DFT results

PBE0-D3(BJ) run on gaseous [InMe2(NEt2)]2 finished: molecular dipole moment = 0.08 D, energy of the highest occupied molecular orbital = -6.30 eV, theoretical HOMO/LUMO gap, ΔE_H-L = 5.89 eV, ZPE correction to the electronic energy = 1107.4 kJ/mol, standard entropy S° at 298 K = 739 J/(mol K), ω of the strongest IR band (harmonic) = 713 1/cm
PBE0-D3(BJ) run on gaseous MnCl3 finished: molecular dipole moment = 0.61 D, energy of the highest occupied molecular orbital = -8.87 eV, theoretical HOMO/LUMO gap, ΔE_H-L = 3.20 eV, ZPE correction to the electronic energy = 9.5 kJ/mol, standard entropy S° at 298 K = 350 J/(mol K), ω of the strongest IR band (harmonic) = 497 1/cm